DFT results

| Crystal | Symmetry | Method | Hole Fermi surface complexity factor (HSE06) | Minimum effective mass of holes over all directions at the HSE06 level [m_e] | Maximum effective mass of holes over all directions with the HSE06 hybrid functional [m_e] | Smallest HSE06 direct gap between the top two valence bands near the band edge [eV] | Assured valence-band Fermi surface complexity factor N$_{v}$*K* from HSE06 | Assured m*$_{DOS}$,h (HSE06) [m_e] |
|---|---|---|---|---|---|---|---|---|
| ThB$_{4}$O$_{8}$ | No. 15 | HSE | 2.1 | 1.59 | 12.27 | 0.03 | 2.1 | 4.23 |